Mg9PdSi10P20 (I-4) by r²SCAN → density 2.48 g cm⁻³, E_compound − E_competing phases 25 meV per atom, cohesive energy 3.84 eV atom⁻¹
BaRh2Sb2 (C2/c) by r²SCAN+rVV10 → density 7.92 g cm⁻³, E_compound − E_competing phases -45 meV per atom, cohesive energy 4.70 eV atom⁻¹, electronic density of states at the Fermi level N(E_F) 0.35 per eV per atom
ThAl4C4 (I4) by r²SCAN → density 5.71 g cm⁻³, cohesive energy 5.97 eV atom⁻¹
FeW4(N2)2(N3)22Br (P1) by r²SCAN+rVV10 → density 2.79 g cm⁻³, E_compound − E_competing phases 640 meV per atom, cohesive energy 4.44 eV atom⁻¹
LiMgScNb6O11 (P3m1) by r²SCAN → density 5.60 g cm⁻³, E_compound − E_competing phases 25 meV per atom, cohesive energy 6.58 eV atom⁻¹
Ca3Cd(O2)4 (P2) by r²SCAN → density 3.97 g cm⁻³, E_compound − E_competing phases 83 meV per atom, cohesive energy 4.26 eV atom⁻¹
Li6AcSb3 (R-3m) by r²SCAN → density 4.82 g cm⁻³, E_compound − E_competing phases 5 meV per atom, cohesive energy 2.97 eV atom⁻¹
Zr6B4AsN3 (P6_3/mmc), spin-paired calculation by r²SCAN → density 6.82 g cm⁻³, cohesive energy 6.84 eV atom⁻¹, electronic density of states at the Fermi level N(E_F) 0.316 per eV per atom
Mn4CoBi2 (I4/mcm) by r²SCAN → density 8.69 g cm⁻³, E_compound − E_competing phases 95 meV per atom, cohesive energy 3.20 eV atom⁻¹, electronic density of states at the Fermi level N(E_F) 0.35 per eV per atom
Cs3C14 (C2/m) by r²SCAN → density 4.22 g cm⁻³, E_compound − E_competing phases 58 meV per atom, cohesive energy 6.41 eV atom⁻¹, electronic density of states at the Fermi level N(E_F) 0.24 per eV per atom
Zr2Be4H3 (Pm) by r²SCAN → density 4.45 g cm⁻³, cohesive energy 4.06 eV atom⁻¹, electronic density of states at the Fermi level N(E_F) 0.177 per eV per atom
CuGa7Al7BiAs16 (C2) by HSE → density 4.78 g cm⁻³
Ti6Re2Os3Hg5 (P4/mmm) by r²SCAN+rVV10 → density 13.34 g cm⁻³, cohesive energy 5.10 eV atom⁻¹, electronic density of states at the Fermi level N(E_F) 0.341 per eV per atom
Li2Sr3GeSe2 (P-3m1) by r²SCAN → density 3.98 g cm⁻³, E_compound − E_competing phases 32 meV per atom, cohesive energy 3.59 eV atom⁻¹
Fe4Ni5Al10 (I4/m) by r²SCAN → density 5.60 g cm⁻³, E_compound − E_competing phases 29 meV per atom, cohesive energy 4.57 eV atom⁻¹, electronic density of states at the Fermi level N(E_F) 0.37 per eV per atom
Li2PbCd21Se24 (R3) by r²SCAN+rVV10 → density 5.50 g cm⁻³, E_compound − E_competing phases 32 meV per atom, cohesive energy 2.79 eV atom⁻¹
Sc2AsP (R-3m) by LDA → density 4.43 g cm⁻³, E_compound − E_competing phases 2 meV per atom, electronic density of states at the Fermi level N(E_F) 0.14 per eV per atom
Hf9ZrInGa3C6Sb (P3m1) by GGA-PBEsol → density 10.96 g cm⁻³, E_compound − E_competing phases 40 meV per atom, electronic density of states at the Fermi level N(E_F) 0.28 per eV per atom
thallium indium sulfide (I-42d) by r²SCAN+rVV10 → density 5.80 g cm⁻³, E_compound − E_competing phases 72 meV per atom, cohesive energy 3.43 eV atom⁻¹
Ga4Al5Sb9 (P3m1) by r²SCAN+rVV10 → density 4.83 g cm⁻³, E_compound − E_competing phases 0 meV per atom, cohesive energy 3.34 eV atom⁻¹
RbCuSiTe2Se (C222_1) by r²SCAN+rVV10 → density 4.70 g cm⁻³, E_compound − E_competing phases 73 meV per atom, cohesive energy 3.42 eV atom⁻¹
WPoO6 (R-3) by r²SCAN+U → density 7.86 g cm⁻³, E_compound − E_competing phases 210 meV per atom
ReAlGe (P4/nmm) by r²SCAN → density 11.04 g cm⁻³, E_compound − E_competing phases 32 meV per atom, cohesive energy 5.23 eV atom⁻¹
BaSrSc2Zn6 (R3m) by r²SCAN+rVV10 → density 4.89 g cm⁻³, cohesive energy 2.60 eV atom⁻¹